Simulation summary

* Ti2AlB2N2 [No. 166]: r2SCAN magnetization M 0.00 μB/atom